{"compound": "Zn2SnO4 (P4122) with Mo replacing 6.25% of the Zn atoms, i.e. 1.5×10²¹ Mo atoms per cm³", "system": "periodic array of neutral dopants, site beside 6 O, at the undoped r2SCAN lattice, no spin-orbit coupling", "method": "HSE06 on r²SCAN geometries", "remark": "not checked against measurements", "calculated forbidden energy gap of the dopant-free host [eV]": 3.226}
{"compound": "Zn-doped GaAlAs2 (P-4m2, 6.25% of Al sites substituted, 6.8×10²⁰ cm⁻³)", "system": "ordered alloy, periodic array of neutral dopants, at the undoped r2SCAN lattice, no spin-orbit coupling", "method": "LAK on r²SCAN geometries", "remark": "not checked against measurements", "calculated forbidden energy gap of the dopant-free host [eV]": 1.811}
{"compound": "2H-stacked MoTe2 (P63/mmc) in which nitrogen substitutes for 1.56% of the tellurium atoms (impurity density 4.1×10²⁰ cm⁻³)", "system": "bulk layered crystal, periodic array of neutral dopants, at the undoped r2SCAN+rVV10 lattice, no spin-orbit coupling", "method": "r²SCAN on r²SCAN+rVV10 geometries", "remark": "not checked against measurements", "calculated forbidden energy gap of the dopant-free host [eV]": 0.878}
{"compound": "Sb-site-doped GaSb (F-43m) with 5.5×10²⁰ S atoms per cm³ (3.12% of that sublattice)", "system": "periodic array of neutral dopants, at the undoped r2SCAN+rVV10 lattice, no spin-orbit coupling", "method": "LAK on r²SCAN geometries", "remark": "not checked against measurements", "calculated forbidden energy gap of the dopant-free host [eV]": 0.762}